monoclinic CaTa2O11P2 (space group C2/c); r2SCAN meta-GGA; mean Bader charge (Ca): 1.67 e; mean Bader charge (Ta): 3.12 e; mean Bader charge (P): 3.91 e; mean Bader charge (O): -1.43 e
trigonal MoW2Te6 (space group P3m1); HSE06 hybrid DFT; theoretical band gap: 1.25 eV
orthorhombic Al2Sr (space group Imma); r2SCAN meta-GGA; formation energy: -0.30 eV per atom
monoclinic CuAg2CaBa2F14 (space group C2/c); r2SCAN meta-GGA; net magnetic moment: 0.00 μB per atom
tetragonal ordered Sr0.5Ca0.5Pd (space group P4/mmm); r2SCAN meta-GGA; formation energy: -0.59 eV per atom
monoclinic NpCs3Br6 (space group P2_1/c); r²SCAN+U; volume: 45.8 Å³ per atom
monoclinic Cu3Cs4F10 (space group C2); HSE06 hybrid DFT; sizes of the largest moments within atomic spheres (Cu): 0.81 μB
YF3 (space group P63/m); HSE06 hybrid DFT; theoretical least direct gap: 10.62 eV; theoretical band gap with spin-orbit coupling: 10.43 eV
Gd2W3O12 (space group Pba2); r2SCAN meta-GGA; energy above hull: 23 meV/atom; cohesive energy: 6.70 eV/atom; density: 5.98 g/cm³; formation energy with spin-orbit coupling: -2.804 eV/atom [experimental value: Gd2W3O12 (C2/c): density 7470 kg/m³, formation enthalpy -4607 kJ/mol, or -2.809 eV/atom (298 K)]
rhombohedral SnLa3O6 (space group R-3); r2SCAN meta-GGA; electron density of states mass: 8.0 m_e; effective density of conduction states at 300 K: 5.7e+20 per cm³; distance to the next conduction band: 0.24 eV; hole mass: 11 m_e; hole density of states mass: 11 m_e; effective density of valence states at 300 K: 8.6e+20 per cm³
rhombohedral Pu3PbRb3Se8 (space group R-3m); r²SCAN+rVV10; field gradient Vzz (Rb): -3.96 ×10²¹ V/m²; field gradient's asymmetry (Rb): 0.93; quadrupole coupling size (Rb): 12.8 MHz; highest NQR line (Rb): 7.26 MHz; field gradient Vzz (Pb): -1.71 ×10²¹ V/m²; field gradient's asymmetry (Pb): 0.36
monoclinic ScCu2O4 (space group C2/c); HSE06 hybrid DFT; theoretical least direct gap: 1.99 eV
orthorhombic PuAg2F6 (space group Immm); r²SCAN+U; nearest neighbours (Pu–F): 2.21 Å; nearest neighbours (Ag–F): 2.51 Å
Pb6In10S21 (space group C2/m); r²SCAN shifted to the HSE06 gap; refractive index at long wavelengths: 2.97; electronic permittivity: 8.84; refractive index at 589 nm: 3.37; birefringence at long wavelengths: 0.007; birefringence at 589 nm: 0.155; onset of direct absorption at 1 per μm: 1.93 eV
rhombohedral CoZnBi2O6 (space group R3); r²SCAN+U shifted to the HSE06 gap; theoretical onset above band gap: 0.20 eV; onset of direct absorption at 10 per μm: 1.12 eV; direct absorption at 589 nm: 16 per μm; efficiency of an ideal solar cell 0.5 μm thick by direct absorption: 20.3 %
monoclinic CrBi2Tl3Se6 (space group C2/m); r²SCAN+rVV10; site moments (Cr): 2.96 μB